Relaxed structures from a DFT study of AlFI2 adsorbed on Al-terminated NiAl(100)

They can include metastable forms and reference structures, such as a clean host or a free molecule. Learned potentials proposed many of the starting structures, and made any amorphous part.

A slab (Al49FI2Ni36), relaxed in rev-vdW-DF2 with the first 48 atoms held:
88
Lattice="10.3862 0 0 -3.9947 9.5872 0 0 0 27.5" pbc="T T F"
Al 1.997 0.4 6
Al 5.992 1.198 6
Al -0.399 1.997 6
Al 3.595 2.796 6
Al 7.59 3.595 6
Al 1.198 4.394 6
Al 5.193 5.193 6
Al -1.198 5.992 6
Al 2.796 6.791 6
Al 6.791 7.59 6
Al 0.399 8.389 6
Al 4.394 9.188 6
Ni 0 0 7.44
Ni 3.995 0.799 7.44
Ni 7.989 1.598 7.44
Ni 1.598 2.397 7.44
Ni 5.593 3.196 7.44
Ni -0.799 3.995 7.44
Ni 3.196 4.794 7.44
Ni 7.19 5.593 7.44
Ni 0.799 6.392 7.44
Ni 4.794 7.19 7.44
Ni -1.598 7.989 7.44
Ni 2.397 8.788 7.44
Al 1.997 0.4 8.881
Al 5.992 1.198 8.881
Al -0.399 1.997 8.881
Al 3.595 2.796 8.881
Al 7.59 3.595 8.881
Al 1.198 4.394 8.881
Al 5.193 5.193 8.881
Al -1.198 5.992 8.881
Al 2.796 6.791 8.881
Al 6.791 7.59 8.881
Al 0.399 8.389 8.881
Al 4.394 9.188 8.881
Ni 0 0 10.321
Ni 3.995 0.799 10.321
Ni 7.989 1.598 10.321
Ni 1.598 2.397 10.321
Ni 5.593 3.196 10.321
Ni -0.799 3.995 10.321
Ni 3.196 4.794 10.321
Ni 7.19 5.593 10.321
Ni 0.799 6.392 10.321
Ni 4.794 7.19 10.321
Ni -1.598 7.989 10.321
Ni 2.397 8.788 10.321
Al 6.006 1.219 11.749
Al 0.386 8.368 11.749
Al 1.987 0.388 11.765
Al -0.399 1.976 11.757
Al 3.602 2.81 11.765
Al 7.587 3.591 11.774
Al 1.218 4.402 11.757
Al 5.173 5.185 11.757
Al -1.196 5.997 11.774
Al 2.79 6.777 11.765
Al 6.791 7.611 11.757
Al 4.405 9.199 11.765
Ni 4.023 0.78 13.142
Ni 2.368 8.807 13.142
Ni 1.592 2.401 13.198
Ni -0.783 3.984 13.168
Ni 7.175 5.603 13.168
Ni 4.8 7.186 13.197
Ni 7.992 1.611 13.27
Ni 5.604 3.203 13.272
Ni 0.787 6.384 13.271
Ni -1.6 7.976 13.271
Ni 0 0 13.372
Ni 3.196 4.794 13.372
Al 2.061 0.414 14.588
Al 5.979 1.179 14.59
Al -0.403 2.031 14.604
Al 3.606 2.732 14.588
Al 1.166 4.384 14.604
Al 5.225 5.204 14.606
Al 2.785 6.855 14.587
Al 6.794 7.556 14.604
Al 0.412 8.408 14.59
Al 4.33 9.174 14.587
Al 7.587 3.59 14.691
Al -1.196 5.997 14.692
Al 8.386 4.794 16.864
I 0.546 3.095 17.069
I 5.837 6.487 17.069
F 8.386 4.793 18.541

A slab (Al49FI2Ni36), relaxed in rev-vdW-DF2 with the first 48 atoms held:
88
Lattice="10.3862 0 0 -3.9947 9.5872 0 0 0 27.5" pbc="T T F"
Al 1.997 0.4 6
Al 5.992 1.198 6
Al -0.399 1.997 6
Al 3.595 2.796 6
Al 7.59 3.595 6
Al 1.198 4.394 6
Al 5.193 5.193 6
Al -1.198 5.992 6
Al 2.796 6.791 6
Al 6.791 7.59 6
Al 0.399 8.389 6
Al 4.394 9.188 6
Ni 0 0 7.44
Ni 3.995 0.799 7.44
Ni 7.989 1.598 7.44
Ni 1.598 2.397 7.44
Ni 5.593 3.196 7.44
Ni -0.799 3.995 7.44
Ni 3.196 4.794 7.44
Ni 7.19 5.593 7.44
Ni 0.799 6.392 7.44
Ni 4.794 7.19 7.44
Ni -1.598 7.989 7.44
Ni 2.397 8.788 7.44
Al 1.997 0.4 8.881
Al 5.992 1.198 8.881
Al -0.399 1.997 8.881
Al 3.595 2.796 8.881
Al 7.59 3.595 8.881
Al 1.198 4.394 8.881
Al 5.193 5.193 8.881
Al -1.198 5.992 8.881
Al 2.796 6.791 8.881
Al 6.791 7.59 8.881
Al 0.399 8.389 8.881
Al 4.394 9.188 8.881
Ni 0 0 10.321
Ni 3.995 0.799 10.321
Ni 7.989 1.598 10.321
Ni 1.598 2.397 10.321
Ni 5.593 3.196 10.321
Ni -0.799 3.995 10.321
Ni 3.196 4.794 10.321
Ni 7.19 5.593 10.321
Ni 0.799 6.392 10.321
Ni 4.794 7.19 10.321
Ni -1.598 7.989 10.321
Ni 2.397 8.788 10.321
Al 2.003 0.411 11.757
Al 6.003 1.211 11.765
Al -0.396 1.999 11.782
Al 3.607 2.803 11.784
Al 7.585 3.601 11.768
Al 1.197 4.398 11.767
Al 5.169 5.185 11.78
Al -1.2 5.993 11.762
Al 2.79 6.773 11.765
Al 6.792 7.585 11.765
Al 0.403 8.366 11.756
Al 4.395 9.201 11.757
Ni 4.029 0.758 13.194
Ni 1.599 2.425 13.249
Ni 4.777 7.216 13.197
Ni -1.597 8.024 13.219
Ni 2.4 8.781 13.188
Ni -3.975 9.578 13.229
Ni 7.995 1.633 13.277
Ni 5.622 3.206 13.31
Ni -0.797 3.982 13.275
Ni 3.142 4.777 13.328
Ni 7.147 5.58 13.263
Ni 0.809 6.361 13.303
Al -1.238 6.035 14.533
Al 2.027 0.416 14.6
Al 6.001 1.161 14.6
Al 3.623 2.738 14.607
Al 5.146 5.227 14.618
Al 2.814 6.83 14.604
Al 6.776 7.6 14.611
Al 0.41 8.379 14.606
Al 4.384 9.189 14.594
Al -0.394 1.906 14.666
Al 7.605 3.617 14.659
Al 1.167 4.384 14.668
F 0.967 4.259 16.508
Al -0.052 2.772 17.013
I 7.843 3.95 17.377
I 0.887 2.054 19.224

A slab (Al49FI2Ni36), relaxed in rev-vdW-DF2 with the first 48 atoms held:
88
Lattice="10.3862 0 0 -3.9947 9.5872 0 0 0 27.5" pbc="T T F"
Al 1.997 0.4 6
Al 5.992 1.198 6
Al -0.399 1.997 6
Al 3.595 2.796 6
Al 7.59 3.595 6
Al 1.198 4.394 6
Al 5.193 5.193 6
Al -1.198 5.992 6
Al 2.796 6.791 6
Al 6.791 7.59 6
Al 0.399 8.389 6
Al 4.394 9.188 6
Ni 0 0 7.44
Ni 3.995 0.799 7.44
Ni 7.989 1.598 7.44
Ni 1.598 2.397 7.44
Ni 5.593 3.196 7.44
Ni -0.799 3.995 7.44
Ni 3.196 4.794 7.44
Ni 7.19 5.593 7.44
Ni 0.799 6.392 7.44
Ni 4.794 7.19 7.44
Ni -1.598 7.989 7.44
Ni 2.397 8.788 7.44
Al 1.997 0.4 8.881
Al 5.992 1.198 8.881
Al -0.399 1.997 8.881
Al 3.595 2.796 8.881
Al 7.59 3.595 8.881
Al 1.198 4.394 8.881
Al 5.193 5.193 8.881
Al -1.198 5.992 8.881
Al 2.796 6.791 8.881
Al 6.791 7.59 8.881
Al 0.399 8.389 8.881
Al 4.394 9.188 8.881
Ni 0 0 10.321
Ni 3.995 0.799 10.321
Ni 7.989 1.598 10.321
Ni 1.598 2.397 10.321
Ni 5.593 3.196 10.321
Ni -0.799 3.995 10.321
Ni 3.196 4.794 10.321
Ni 7.19 5.593 10.321
Ni 0.799 6.392 10.321
Ni 4.794 7.19 10.321
Ni -1.598 7.989 10.321
Ni 2.397 8.788 10.321
Al 2.007 0.413 11.773
Al 5.974 1.22 11.768
Al -0.414 1.989 11.76
Al 3.595 2.8 11.795
Al 7.579 3.577 11.767
Al 1.212 4.408 11.768
Al 5.199 5.165 11.773
Al -1.184 5.994 11.751
Al 2.802 6.791 11.774
Al 6.806 7.584 11.756
Al 0.386 8.398 11.755
Al 4.386 9.187 11.765
Ni 1.54 2.43 13.243
Ni -0.786 3.98 13.199
Ni 7.22 5.572 13.19
Ni 4.811 7.174 13.171
Ni 2.36 8.814 13.198
Ni -3.986 9.577 13.204
Ni 4.006 0.791 13.329
Ni 7.947 1.554 13.272
Ni 3.213 4.822 13.282
Ni 0.839 6.435 13.261
Ni -1.598 7.989 13.258
Ni 5.589 3.191 13.36
Al 1.958 0.42 14.601
Al -0.44 1.98 14.601
Al 3.539 2.804 14.62
Al 7.631 3.611 14.594
Al 1.191 4.436 14.605
Al 5.227 5.235 14.632
Al -1.19 5.963 14.559
Al 6.802 7.565 14.608
Al 0.364 8.363 14.623
Al 4.464 9.122 14.618
Al 6 1.196 14.66
Al 2.859 6.846 14.701
F 6.246 0.85 16.445
Al 2.961 8.707 16.809
I 0.243 8.122 17.329
I 4.05 8.771 19.076

A slab (Al49FI2Ni36), relaxed in rev-vdW-DF2 with the first 48 atoms held:
88
Lattice="10.3862 0 0 -3.9947 9.5872 0 0 0 27.5" pbc="T T F"
Al 1.997 0.4 6
Al 5.992 1.198 6
Al -0.399 1.997 6
Al 3.595 2.796 6
Al 7.59 3.595 6
Al 1.198 4.394 6
Al 5.193 5.193 6
Al -1.198 5.992 6
Al 2.796 6.791 6
Al 6.791 7.59 6
Al 0.399 8.389 6
Al 4.394 9.188 6
Ni 0 0 7.44
Ni 3.995 0.799 7.44
Ni 7.989 1.598 7.44
Ni 1.598 2.397 7.44
Ni 5.593 3.196 7.44
Ni -0.799 3.995 7.44
Ni 3.196 4.794 7.44
Ni 7.19 5.593 7.44
Ni 0.799 6.392 7.44
Ni 4.794 7.19 7.44
Ni -1.598 7.989 7.44
Ni 2.397 8.788 7.44
Al 1.997 0.4 8.881
Al 5.992 1.198 8.881
Al -0.399 1.997 8.881
Al 3.595 2.796 8.881
Al 7.59 3.595 8.881
Al 1.198 4.394 8.881
Al 5.193 5.193 8.881
Al -1.198 5.992 8.881
Al 2.796 6.791 8.881
Al 6.791 7.59 8.881
Al 0.399 8.389 8.881
Al 4.394 9.188 8.881
Ni 0 0 10.321
Ni 3.995 0.799 10.321
Ni 7.989 1.598 10.321
Ni 1.598 2.397 10.321
Ni 5.593 3.196 10.321
Ni -0.799 3.995 10.321
Ni 3.196 4.794 10.321
Ni 7.19 5.593 10.321
Ni 0.799 6.392 10.321
Ni 4.794 7.19 10.321
Ni -1.598 7.989 10.321
Ni 2.397 8.788 10.321
Al 2.009 0.403 11.763
Al 5.99 1.187 11.772
Al -0.407 1.998 11.778
Al 3.591 2.792 11.784
Al 7.582 3.587 11.761
Al 1.193 4.383 11.762
Al 5.192 5.182 11.755
Al -1.199 6.007 11.754
Al 2.793 6.798 11.768
Al 6.791 7.599 11.752
Al 0.408 8.393 11.771
Al 4.408 9.192 11.776
Ni -0.826 4.032 13.218
Ni 3.189 4.797 13.214
Ni 7.186 5.603 13.178
Ni 0.793 6.366 13.218
Ni 4.805 7.166 13.209
Ni 0.058 0.002 13.262
Ni 3.993 0.821 13.315
Ni 7.952 1.598 13.283
Ni 1.596 2.372 13.279
Ni 5.579 3.16 13.267
Ni -1.609 8.014 13.26
Ni 2.444 8.796 13.293
Al -0.432 2.026 14.594
Al 7.575 3.639 14.586
Al 1.179 4.389 14.603
Al 5.203 5.185 14.596
Al -1.216 6.013 14.607
Al 2.806 6.77 14.613
Al 6.779 7.555 14.591
Al 0.419 8.352 14.559
Al 4.463 9.17 14.609
Al 2.01 0.395 14.664
Al 5.991 1.182 14.666
Al 3.573 2.869 14.688
Al 3.661 2.451 17.189
I 1.918 0.3 17.386
I 6.099 1.139 17.388
F 3.494 3.276 18.63

A slab (Al49FI2Ni36), relaxed in rev-vdW-DF2 with the first 48 atoms held:
88
Lattice="10.3862 0 0 -3.9947 9.5872 0 0 0 27.5" pbc="T T F"
Al 1.997 0.4 6
Al 5.992 1.198 6
Al -0.399 1.997 6
Al 3.595 2.796 6
Al 7.59 3.595 6
Al 1.198 4.394 6
Al 5.193 5.193 6
Al -1.198 5.992 6
Al 2.796 6.791 6
Al 6.791 7.59 6
Al 0.399 8.389 6
Al 4.394 9.188 6
Ni 0 0 7.44
Ni 3.995 0.799 7.44
Ni 7.989 1.598 7.44
Ni 1.598 2.397 7.44
Ni 5.593 3.196 7.44
Ni -0.799 3.995 7.44
Ni 3.196 4.794 7.44
Ni 7.19 5.593 7.44
Ni 0.799 6.392 7.44
Ni 4.794 7.19 7.44
Ni -1.598 7.989 7.44
Ni 2.397 8.788 7.44
Al 1.997 0.4 8.881
Al 5.992 1.198 8.881
Al -0.399 1.997 8.881
Al 3.595 2.796 8.881
Al 7.59 3.595 8.881
Al 1.198 4.394 8.881
Al 5.193 5.193 8.881
Al -1.198 5.992 8.881
Al 2.796 6.791 8.881
Al 6.791 7.59 8.881
Al 0.399 8.389 8.881
Al 4.394 9.188 8.881
Ni 0 0 10.321
Ni 3.995 0.799 10.321
Ni 7.989 1.598 10.321
Ni 1.598 2.397 10.321
Ni 5.593 3.196 10.321
Ni -0.799 3.995 10.321
Ni 3.196 4.794 10.321
Ni 7.19 5.593 10.321
Ni 0.799 6.392 10.321
Ni 4.794 7.19 10.321
Ni -1.598 7.989 10.321
Ni 2.397 8.788 10.321
Al -0.397 1.998 11.747
Al 7.576 3.596 11.749
Al 2.797 6.789 11.747
Al 0.393 8.402 11.749
Al 2.019 0.411 11.775
Al 5.987 1.202 11.767
Al 3.586 2.802 11.793
Al 1.207 4.388 11.762
Al 5.191 5.169 11.775
Al -1.186 5.984 11.751
Al 6.777 7.599 11.756
Al 4.398 9.185 11.762
Ni 7.99 1.615 13.247
Ni -0.794 3.97 13.224
Ni 7.206 5.622 13.189
Ni 0.824 6.397 13.224
Ni -1.619 7.963 13.189
Ni 2.382 8.781 13.246
Ni 0.04 0.035 13.251
Ni 4.03 0.836 13.324
Ni 1.552 2.396 13.281
Ni 5.572 3.149 13.324
Ni 3.178 4.836 13.281
Ni 4.777 7.14 13.251
Al 7.594 3.647 14.534
Al 0.354 8.365 14.534
Al 4.459 9.144 14.523
Al 2.021 0.373 14.614
Al -0.427 2 14.648
Al 3.532 2.838 14.643
Al 1.171 4.412 14.6
Al 5.226 5.182 14.615
Al -1.183 5.982 14.595
Al 2.783 6.816 14.647
Al 6.8 7.584 14.606
Al 6.026 1.176 14.651
F 6.214 1.051 16.518
Al 7.734 0.033 16.892
I -0.815 2.3 17.355
I 2.338 7.061 17.352
